CoSi on Cd2SeTe(001) was studied in r2SCAN with HSE06 band edges (remark: this method failed a lab check: a barrier's change between two contacts on one III–V crystal; this method failed a lab check: a barrier's change between two nitrides or other such compounds on Si or Ge), where its n-type Schottky barrier equals 0.0780 eV and its p-type Schottky barrier equals 1.02 eV.
Within DD-r2SCANH with spin-orbit coupling, YBiHf$_{2}$O$_{8}$ (space group P1, No. 1) is found to have a computed band gap of 3.66 eV.